First-principles data

Within r2SCAN meta-GGA, Zr$_{3}$GeSi [Cmmm] is found to have an elastic tensor component C$_{44}$ of 104 GPa, an elastic tensor component C$_{55}$ of 105 GPa and an elastic tensor component C$_{66}$ of 106 GPa.
Al$_{4}$FeSc$_{2}$Ge$_{2}$ [I4/mmm] was studied in r2SCAN meta-GGA, where its bulk modulus B$_{0}$ equals 99 GPa.